BiIn2Sb3Te9 in Cm, sheet, 2 layers; BEEF-vdW; ionisation energy: 5.14 eV